alpha-quartz SiO$_2$, Pt dopant on a Si site, charge +1, spin 1/2, about C2 symmetry, nucleus: Si with 4 O at 1.59 to 1.68 Å, 3.15 Å from the atom with the most spin, mean of 2 alike
functional: PBEsol on HSE06 geometries
remark: the ground state is unsure
∫(ρ↑ − ρ↓) dV over the atom's Voronoi cell: 0.001 electrons

bare (0001) face of ruthenium, reaction C5H7O2* + H2O → Hacac + OH* at a full inhibitor layer of acetylacetone (enol) (bound by Hacac → C5H7O2* + ½ H2; 2.5 per nm²), in-plane cell area 1.57 nm²
functional: rev-vdW-DF2//r²SCAN+rVV10
remark: r2SCAN+rVV10 missed its lab check on layers' densities and losses
reaction energy to the adsorbed products, relative to the separated reactants: -0.18 eV
net reaction energy with reactants and products at infinite separation: 0.88 eV
desorption energy of the gaseous by-product: 1.06 eV

C-decorated Σ9 (221)[1$\bar{1}$0] symmetric tilt grain boundary in fcc Rh, interstitial site, solute coverage 4.62 atoms/nm²
functional: PBEsol + Landauer transport
remark: the same calculation in r2SCAN missed its lab check on pure metals' clean boundaries; may not be converged
segregation-induced change in GB specific resistance: 0.133 fΩ m²
specific resistance: 0.540 fΩ m²
mean reflection coefficient for electrons: 54.8 %
Landauer–Büttiker conductance per unit area: 1.014 ×10¹⁵ S/m²

gaseous Si(OSiH3), name: (siloxo)silicon
functional: ωB97X-D3(BJ)
Si–O interatomic distance (central atom to ligand): 1.642 angstrom